Calculated properties

formula; symmetry; method; enthalpy of formation [eV/atom]
InPbLi2; Fm-3m; GGA-PBE; -0.28